Calculated properties

WV2HfSrO11 [Cc] / r²SCAN, static, by perturbation theory / static powder d_eff 4.36 pm/V / static SHG d_max (parallel polarizations) 6.83 pm/V